compound  space group  functional  remark  highest phonon wavenumber at q = 0 (without LO–TO splitting) [cm^-1]
Ti2CuAl3  Pm  EAM (force field)  doubtful: it relaxed to a cell whose proportions differ from the given one's by over 8%; without LO-TO splitting  305